Computed values

[r2SCAN+SOC] InZn₂Au₂ (I4/mmm), Sn replacing In, 1 in 5: density of states within about 0.4 eV of the Fermi energy = 0.301 states/eV per atom
[SevenNet-0 (machine-learned potential)] Ag₂TiF₈ (P3̄m1): C11 = 50.89 GPa, C12 = 79.53 GPa, C13 = 29.97 GPa, C33 = 147.8 GPa, C44 = 5.40 GPa
[PBEsol] GaCsH₄ (Pnma), (100)-oriented surface, 14.8 Å film (remark: doubtful: the cells may differ in a second way, such as a distortion that only some of them made, so their differences needn't come from the stated change): surface energy γ = 0.14 J m⁻²
[PBEsol+DMFT] Hf4Zr3TiO4 (Cm): largest lasting magnetic moment of any d shell in the paramagnetic regime = 0.079 μB, maximum instantaneous local moment of a d shell = 1.489 μB, QP mass enhancement = 1.039